Within HSEsol, Sn2Sb2O5 (P-3m1, #164) (on the lattice of Ge2Sb2O5) is found to have a calculated band gap of 0.0 eV.
Within GFN1-xTB (tight binding), V2Ti3CN4 (R-3m, #166) (+2.4% uniaxial strain along [11-20], other dimensions held) is found to have an energy relative to the unstrained cell of 6.619 meV/atom and a uniaxial stress, positive in tension of 8.878 GPa.